Computed values

Task: estimate the r²SCAN+rVV10 result for the ligand transfer F* + SiHCl(CH3)2 → Cl* + SiHF(CH3)2, which hands Cl to a top Sn atom (originally bonded to 5 O and 1 F) on fluorinated (110)-oriented rutile SnO$_2$ with a surface fluorine concentration of 9.3 atoms nm⁻² (simulation cell with a 1.29 nm² cross-section parallel to the surface) (remark: sensitive to the slab's thickness).
Answer: Bader charge of the reacting Sn atom at the transition state 2.57 e, Bader charge of the reacting F atom at the transition state -0.83 e, Bader charge of the reacting Si atom at the transition state 2.93 e and Bader charge of the reacting Cl atom at the transition state -0.61 e